formula, symmetry, system, method, result
La2Pd2Al3GaGe2, C2, -, r²SCAN, "near-Fermi-level density of states (DOS, window half-width ≈ 0.4 eV) 0.246 states/eV per atom; ΔH_mix relative to LaPdGa2Ge (Imm2) and LaPdAl2Ge (Imm2) 8.705 meV atom⁻¹"
Y2PtNi3Si4 (yttrium platinum nickel silicide), "P-4m2, tetragonal", "neutral Y vacancy defect, supercell of 30 atoms", r²SCAN, "near-Fermi-level density of states (DOS, window half-width ≈ 0.4 eV) 0.466 states/eV per atom"
intermetallic SrNbIr, "P4/nmm, tetragonal", -, rev-vdW-DF2, "near-Fermi-level density of states (DOS, window half-width ≈ 0.4 eV) 0.800 states/eV per atom"
TaSe3 (tantalum selenide), "P21/m, monoclinic", "Mg at the Ta position (site 2 of 2), 1 of 8 replaced", HSE06, "near-Fermi-level density of states (DOS, window half-width ≈ 0.4 eV) 0.159 states/eV per atom"
intermetallic La2ZnGa3Al4, "P-4m2, tetragonal", -, PBEsol, "near-Fermi-level density of states (DOS, window half-width ≈ 0.4 eV) 0.410 states/eV per atom"
BaSrIn2P2 (barium strontium indium phosphide), "Imma, orthorhombic", -, SCAN+rVV10, "near-Fermi-level density of states (DOS, window half-width ≈ 0.4 eV) 0.282 states/eV per atom"
CaTaGe (calcium tantalum germanide), "P4/nmm, tetragonal", "neutral interstitial C atom, supercell of 24 atoms", HSE12s, "near-Fermi-level density of states (DOS, window half-width ≈ 0.4 eV) 0.188 states/eV per atom"
Sc8SnSb5 (scandium tin antimonide), "I-4, tetragonal", "neutral antisite Sn on the Sb sublattice (site 2 of 2), supercell of 28 atoms", r²SCAN, "near-Fermi-level density of states (DOS, window half-width ≈ 0.4 eV) 0.903 states/eV per atom"
intermetallic CaPd2Ag4, "I4/mmm, tetragonal", "neutral Ag self-interstitial, supercell of 28 atoms", r²SCAN, "near-Fermi-level density of states (DOS, window half-width ≈ 0.4 eV) 0.325 states/eV per atom"
Li2AuGe (lithium gold germanide), "F-43m, cubic", -, PBEsol, "near-Fermi-level density of states (DOS, window half-width ≈ 0.4 eV) 0.242 states/eV per atom"
intermetallic Ca4Pt3, "R-3m, rhombohedral", "neutral Ca vacancy defect (5-fold site), supercell of 28 atoms", HSE06, "near-Fermi-level density of states (DOS, window half-width ≈ 0.4 eV) 0.278 states/eV per atom"
HfTiTe4 (hafnium titanium telluride), "P2/m, monoclinic", -, TASK, "near-Fermi-level density of states (DOS, window half-width ≈ 0.4 eV) 0.316 states/eV per atom"
Sc3CoIn3Ge2, P31m, "Pb substituting for Ge, 1 in 6", r2SCAN+SOC, "near-Fermi-level density of states (DOS, window half-width ≈ 0.4 eV) 0.433 states/eV per atom"
ScZr4N (scandium zirconium nitride), "P-1, triclinic", "neutral Zr vacancy defect (14-fold site), supercell of 36 atoms", PBEsol, "near-Fermi-level density of states (DOS, window half-width ≈ 0.4 eV) 1.027 states/eV per atom"
ScNiZn4, Pmma, -, PBEsol, "near-Fermi-level density of states (DOS, window half-width ≈ 0.4 eV) 0.496 states/eV per atom"
RhPt3Al4, R3, "Pd substituting for Pt, 1 in 12", r²SCAN, "near-Fermi-level density of states (DOS, window half-width ≈ 0.4 eV) 0.398 states/eV per atom"
intermetallic WCo4Al, "P-3m1, trigonal", "Fe at the Co position (site 2 of 3), 1 of 24 replaced", r²SCAN, "near-Fermi-level density of states (DOS, window half-width ≈ 0.4 eV) 0.919 states/eV per atom; spin polarisation of the electronic states near the Fermi level -39.02 %; net spin magnetisation per cell 41.86 Bohr magnetons; largest on-site spin moment 2.737 Bohr magnetons"
Hf4TaSe10 (hafnium tantalum selenide), "P-3m1, trigonal", "As at the Se position (site 1 of 5), 1 of 40 replaced", MGGAC, "near-Fermi-level density of states (DOS, window half-width ≈ 0.4 eV) 0.207 states/eV per atom"
EuMg2Sb2 (europium magnesium antimonide), "P-3m1, trigonal", "As at the Sb position, 25% As substitution", LDA, "near-Fermi-level density of states (DOS, window half-width ≈ 0.4 eV) 1.353 states/eV per atom; spin polarisation of the electronic states near the Fermi level 96.34 %; net spin magnetisation per cell 13.97 Bohr magnetons; largest on-site spin moment 6.785 Bohr magnetons"
In2PSb, "P3m1, trigonal", "Se at the P position, 1 of 9 replaced", PBEsol, "near-Fermi-level density of states (DOS, window half-width ≈ 0.4 eV) 0.154 states/eV per atom"
intermetallic LaScPd6, "P4/mmm, tetragonal", "neutral Sc vacancy defect, supercell of 32 atoms", r2SCAN-L, "near-Fermi-level density of states (DOS, window half-width ≈ 0.4 eV) 0.655 states/eV per atom"
intermetallic La4PdAg3, "P4/mmm, tetragonal", "Cd at the Pd position, 1 of 4 replaced", r2SCAN-L, "near-Fermi-level density of states (DOS, window half-width ≈ 0.4 eV) 0.986 states/eV per atom"
SrCu2SnSb2 (strontium copper tin antimonide), "P-3m1, trigonal", "Te at the Sb position, 1 of 8 replaced", BLYP, "near-Fermi-level density of states (DOS, window half-width ≈ 0.4 eV) 0.227 states/eV per atom"
B2 CoAl, "Pm-3m, cubic", "As at the Al position, 25% As substitution", HSEsol, "near-Fermi-level density of states (DOS, window half-width ≈ 0.4 eV) 0.194 states/eV per atom; spin polarisation of the electronic states near the Fermi level 10.67 %; net spin magnetisation per cell 2.999 Bohr magnetons; largest on-site spin moment 0.924 Bohr magnetons"
Ti3Hf2C2N3, "C2, monoclinic", "Ge at the C position (next to 2 Hf and 4 Ti), 1 of 10 replaced", r²SCAN, "near-Fermi-level density of states (DOS, window half-width ≈ 0.4 eV) 0.345 states/eV per atom"
Pd3In2S2, R-3m, -, SG4, "near-Fermi-level density of states (DOS, window half-width ≈ 0.4 eV) 0.422 states/eV per atom"
intermetallic FeAl6, "Cmcm, orthorhombic", -, PBEsol, "near-Fermi-level density of states (DOS, window half-width ≈ 0.4 eV) 0.330 states/eV per atom"
Mg10Ag12CdPb, C2/m, -, HSE06, "near-Fermi-level density of states (DOS, window half-width ≈ 0.4 eV) 0.254 states/eV per atom"
intermetallic Sc4Pd2NiZn, "R-3m, rhombohedral", -, r2SCAN+SOC, "near-Fermi-level density of states (DOS, window half-width ≈ 0.4 eV) 0.665 states/eV per atom"
SnGe11 (tin germanide), "C222, orthorhombic", -, revTPSS, "near-Fermi-level density of states (DOS, window half-width ≈ 0.4 eV) 0.051 states/eV per atom"
ScHfN (scandium hafnium nitride), "P3m1, trigonal", "neutral Hf vacancy defect, supercell of 27 atoms", HSE06, "near-Fermi-level density of states (DOS, window half-width ≈ 0.4 eV) 0.474 states/eV per atom"
enargite-type Cu3SbS4, -, -, GAM, "near-Fermi-level density of states (DOS, window half-width ≈ 0.4 eV) 0.217 states/eV per atom"